Ba2SrTi3O9 in P3m1
functional: rigid-ion Morse (force field)
remark: doubtful
volume per atom: 13 Å3/atom